Computed values

[DFT-PBEsol] monoclinic Ag₂PtNiO₄ (#10): lowest ω_opt(Γ) (< 0 if imaginary) = 13.24 cm^-1
[PET-OMat-S (machine-learned potential)] rhombohedral Zn₂HgMgSe₄ (#160): lowest ω_opt(Γ) (< 0 if imaginary) = 26.52 cm^-1, orientation-averaged phonon thermal conductivity at 300 K = 1.871 W/mK, κL (⊥ c, 300 K) = 2.533 W/mK, lattice thermal conductivity in the c direction at 300 K = 0.547 W/mK, average lattice thermal conductivity of the isotopically pure crystal at 300 K = 1.921 W/mK
[DFT (r2SCAN)] monoclinic GaIn₃P₃As (#8), +2.4% (001) biaxial strain, out-of-plane dimension fixed: lowest ω_opt(Γ) (< 0 if imaginary) = 55.61 cm^-1
[HISS] tetragonal AgKC₂ (#123), (110)-plane biaxial strain: -1.5%: lowest ω_opt(Γ) (< 0 if imaginary) = 69.23 cm^-1
[DFT-PBEsol] cubic AlAuHf (#216): lowest ω_opt(Γ) (< 0 if imaginary) = 163.1 cm^-1, refractive index difference ne − no = 0.000
[DFT-PBEsol] tetragonal ZnHf₃ (#123): lowest ω_opt(Γ) (< 0 if imaginary) = 85.54 cm^-1, phonon-limited basal-plane resistivity at 300 K = 30.74 μΩ·cm, c-axis electron-phonon resistivity at 300 K = 80.67 μΩ·cm, EPC constant λ = 0.621, electron mean free path at 300 K = 2.900 nm
[DFT-PBEsol] rhombohedral Al₂In₃AsSb₄ (#160), external pressure of 4.5 GPa: lowest ω_opt(Γ) (< 0 if imaginary) = 19.55 cm^-1
[DFT (LDA)] tetragonal Zn₂MgS₂Se (#119): lowest ω_opt(Γ) (< 0 if imaginary) = 64.16 cm^-1
[DFT (r2SCAN)] orthorhombic LaSbS₂F₂ (#31), +2.25% (001) biaxial strain, out-of-plane dimension fixed: lowest ω_opt(Γ) (< 0 if imaginary) = -86.76 cm^-1, mean electronic dielectric constant ε∞ = 5.463, orientationally averaged refractive index in the long-wavelength limit = 2.337
[DFT (r2SCAN)] rhombohedral AlGa₄BN₆ (#146), external pressure of 8 GPa: lowest ω_opt(Γ) (< 0 if imaginary) = 166.9 cm^-1
[DFT (r2SCAN)] tetragonal GaZn₂AgS₄ (#121): lowest ω_opt(Γ) (< 0 if imaginary) = 58.34 cm^-1, orientation-averaged phonon thermal conductivity at 300 K = 5.245 W/mK, κL (⊥ c, 300 K) = 5.408 W/mK, lattice thermal conductivity in the c direction at 300 K = 4.920 W/mK, average lattice thermal conductivity of the isotopically pure crystal at 300 K = 5.312 W/mK
[DFT (r2SCAN)] tetragonal ordered In₀.₅Al₀.₅Sb (#115): lowest ω_opt(Γ) (< 0 if imaginary) = 39.46 cm^-1